Calculated properties

At the r2SCAN level, Hf3V in Cmcm shows a density ρ of 12.16 g/cm³, a mean nearest-neighbour distance of 2.788 Å, a unit-cell parameter a of 9.735 Å, a b-axis lattice constant of 9.938 Å, a c-axis length of 3.312 Å and an average distance from the Hf site to its 14 nearest neighbors of 3.205 Å.

According to PBEsol, InAsS4 in I-4 has a CBM effective mass of 0.77 mₑ.